[r2SCAN + SOC] monoclinic ordered Sr0.5Ca0.5SnTe2 [P2/m], electrons: thermopower S with 1e+18 carriers/cm³ at room temperature = -354 μV K⁻¹, thermopower S with 1e+19 carriers/cm³ at room temperature = -177 μV K⁻¹, thermopower S with 1e+20 carriers/cm³ at room temperature = -80 μV K⁻¹, thermopower S with 1e+21 carriers/cm³ at room temperature = -43 μV K⁻¹
[DFT-HSE06] half-Heusler TiPtSn [F-43m]: electronic dielectric constant = 16.7, refraction index = 4.09, birefringence = 0.000, below-bandgap Fresnel reflectance = 0.368, high-frequency polarizability α∞ = 11.9 Å³ per formula unit
[r2SCAN+rVV10] orthorhombic Cu1 K1 Se3 U1 [Cmcm]: heat of formation = -1.3 eV atom⁻¹
[DFT-r2SCAN] rhombohedral Gd3 O6 Y1 [R-3]: percent change in lattice parameter a per 1% change in volume = 0.32, relative change in cell parameter c (%) for a relative volume change of 1% = 0.36